CCSD(T)//ωB97X-D3(BJ) run on gas-phase proton-transfer reaction Ti(CH₃O)₂Br₂ + CH₃OH → Ti(CH₃O)₃Br + HBr (remark: the same calculation in ωB97M-V missed its lab check on transition metals' reaction enthalpies) finished: enthalpy of reaction at 298 K = 15.8 kJ mol⁻¹
PW6B95-D3(BJ)//ωB97X-D3(BJ) run on the gas-phase protolysis RhCp(CO)2 + CH3CH2OH → Rh(CH3CH2O)(CO)2 + CpH (remark: the same calculation in ωB97M-V missed its lab check on transition metals' reaction enthalpies) finished: enthalpy of reaction at 298 K = 151.6 kJ mol⁻¹
PBE0-D3(BJ)//ωB97X-D3(BJ) run on vapor-phase protonolysis Rh(C5H4Et)(CO)2 + HBr → RhBr(CO)₂ + C5H5Et, EtCpH: 1-ethylcyclopentadiene (remark: the same calculation in ωB97M-V missed its lab check on transition metals' reaction enthalpies) finished: enthalpy of reaction at 298 K = 79.2 kJ mol⁻¹
PBE0-D3(BJ)//ωB97X-D3(BJ) run on oxidative addition reaction CuI + N₂H₄ → Cu(NH₂)₂I in the gas phase (remark: the same calculation in ωB97M-V missed its lab check on transition metals' reaction enthalpies; spin-contaminated; the path may end in a higher isomer of the product) finished: enthalpy of reaction at 298 K = -37.0 kJ mol⁻¹
r2SCAN-D4//ωB97X-D3(BJ) run on gas-phase proton-transfer reaction ZrH₃Cl + H₂ → ZrH₄ + HCl (remark: the same calculation in ωB97M-V missed its lab check on transition metals' reaction enthalpies) finished: enthalpy of reaction at 298 K = 222.5 kJ mol⁻¹
r2SCAN-D4//ωB97X-D3(BJ) run on gas-phase ligand-exchange reaction Ta(CH₃)₃Cl₂ + Zn(C₂H₅)₂ → Ta(C₂H₅)(CH₃)₂Cl₂ + Zn(C₂H₅)(CH₃) (remark: not checked against measurements) finished: enthalpy of reaction at 298 K = -12.7 kJ mol⁻¹
PBE0-D3(BJ)//ωB97X-D3(BJ) run on gas-phase ligand-exchange reaction IrF₆ + In(CH₃)₃ → Ir(CH₃)F₅ + In(CH₃)₂F (remark: not checked against measurements; strong spin-orbit coupling is left out) finished: enthalpy of reaction at 298 K = -115.8 kJ mol⁻¹
r2SCAN-D4//ωB97X-D3(BJ) run on the gas-phase abstraction Rh(EtCp)(chd) + F → Rh(cyclo[C(CHCH3)CHCHCHCH])(chd) + HF, chd: 1,3-cyclohexadiene (remark: the same calculation in ωB97M-V missed its lab check on transition metals' reaction enthalpies) finished: enthalpy of reaction at 298 K = -209.5 kJ mol⁻¹
r2SCAN-D4//ωB97X-D3(BJ) run on gas-phase reaction Ru(chd)(CO)2 + HOSiH2OSiH2OH → RuH(OSiH2OSiH2OH)(chd)(CO)2, second reactant: a molecular model of a pair of neighbouring silanols; surface modeled: silica; chd: 1,3-cyclohexadiene (remark: not checked against measurements; the new group bends back onto the metal, which a surface may not allow) finished: enthalpy of reaction at 298 K = -75.9 kJ mol⁻¹
PBE0-D3(BJ)//ωB97X-D3(BJ) run on gas-phase reaction CoCp(CO)2 + Si(OCH3)(OSiH3)3 → Co(CH3O)(CO)2 + Si(OSiH3)3(cyclo[CHCHCHCHCH]), second reactant: a molecular model of a methoxy group; surface modeled: silica (remark: not checked against measurements) finished: enthalpy of reaction at 298 K = 216.3 kJ mol⁻¹
PBE0-D3(BJ)//ωB97X-D3(BJ) run on gas-phase ligand-exchange reaction RuOF₄ + AlH(CH₃)₂ → RuH(O)F₃ + Al(CH₃)₂F (remark: not checked against measurements; a species has a lower, rearranged form) finished: enthalpy of reaction at 298 K = -226.5 kJ mol⁻¹
ωB97M-V//ωB97X-D3(BJ) run on the gas-phase protolysis Ir(acac)(cod) + HN(CH3)2 → Ir(N(CH3)2)(cod) + Hacac, Hacac: acetylacetone (enol), acac: acetylacetonate, cod: 1,5-cyclooctadiene (remark: this method missed its lab check on transition metals' reaction enthalpies) finished: enthalpy of reaction at 298 K = 167.1 kJ mol⁻¹, free enthalpy of reaction Δ_rG at 100 °C and 1 bar = 157.0 kJ mol⁻¹, free enthalpy of reaction Δ_rG at 200 °C and 1 bar = 154.2 kJ mol⁻¹, free enthalpy of reaction Δ_rG at 300 °C and 1 bar = 151.5 kJ mol⁻¹, free enthalpy of reaction Δ_rG at 400 °C and 1 bar = 148.7 kJ mol⁻¹